DFT results

Calculations on the etch step HCl(g) → Cl (on 1 Ga) + H (on 1 O) (HCl splitting its H-Cl bond, starting over Ga and O) on beta-Ga2O3(010) bearing 2.9 terminal F/nm² and 8.7 bridging F/nm² after fluorination (1.37 nm² surface cell) with RPBE//r2SCAN+rVV10 (remark: not checked against measurements; the surface is metastable, as it has a lower form) yield an activation barrier (from the adsorbed state) of 0.52 eV, a transition-state energy (relative to the separated reactants) of 0.51 eV and a reverse barrier of 0.44 eV. With RPBE, we obtain for the fcc Cu Σ5(210)[001] symmetric tilt grain boundary with substitutional Ti (GB coverage of one Ti atom per 0.14 nm², uniaxial strain along the GB normal at 0 K with no lateral strain, 30-site bicrystal supercell, shortest dimension 3.6 Å, 12 Å between GBs, zero strain at the solute-free bicrystal length, positive in tension) (remark: not fully relaxed) a normal stress (at 18% strain) of 8.9 GPa. Calculations on interstitial Mo in amorphous Sc2O3 (mean over the most stable site of each cell) with DD-PBE0 on r2SCAN geometries (remark: not checked against measurements; a learned potential made the glass) yield a transition level above valence band (+6/+5) of 1.91 eV, a transition level above valence band (+5/+4) of 2.60 eV, a transition level above valence band (+4/+3) of 3.48 eV and a transition level above valence band (+3/0) of 4.70 eV. With r2SCAN+rVV10 on r2SCAN geometries, we obtain for cleavage through a sheet of Sn on Rh sites in the (111) plane of Rh (Fm-3m) (4.0 Sn atoms/nm² (1 per 4 primitive surface cells), charge-neutral supercell, cleaved between atomic layers 2.19 Å apart) (remark: not checked against measurements) a relaxed work of separation (both faces together) of 4.49 J/m². With rev-vdW-DF2, we obtain for the band of the bend of OH bonded to two Hf (the higher in wavenumber of 2 such; one mode per cell) at the reacting site before the step O-HfCl3* + H2O → O-HfCl2(OH)* + HCl (earlier: HfCl4 binds at O-H and loses Cl as HCl) on hydroxylated monoclinic HfO2(-111), with 2.3 terminal OH and 2.3 bridging OH per nm² (1.3 nm² cell) (remark: not checked against measurements) an infrared intensity (per cell, field normal to the surface) of 64 km/mol. Calculations on diffusion of sulfur atoms along the Σ9 coincidence-site-lattice symmetric tilt boundary (221)[1-10] in fcc iridium with RPBE (remark: the same calculation in r2SCAN missed its lab check) yield a migration barrier of the pair of substitutional S and a vacancy on Ir sites (along [1-10]) of 1.81 eV, a migration barrier of the pair of substitutional S and a vacancy on Ir sites (along [11-4]) of 1.94 eV, a migration barrier of the S interstitial or interstitialcy (along [1-10]) of 0.71 eV and a migration barrier of the S interstitial or interstitialcy (along [11-4]) of 3.13 eV. With PBEsol, we obtain for 5-atom Zn nucleus on a Ti(0001) substrate (lowest-energy flat-lying configuration) (remark: the program warned about an electronic state; the slab's magnetism may be an artefact) a shortest Zn-Zn distance within the cluster of 2.64 Å, a shortest distance to a surface Ti atom of 2.50 Å, a net Hirshfeld spin moment on the cluster of 0.0 μB and an adhesion energy against the free cluster frozen in this shape (positive if bound) of 8.85 eV. With RPBE//rev-vdW-DF2, we obtain for the reaction cyclo[CH2CH2CH2CH2CH]* → cyclo[CH2CH2CH2CHCH]* + H* on Mo/N-terminated β-Mo2N(001) an activation barrier from the adsorbed reactant of 0.65 eV.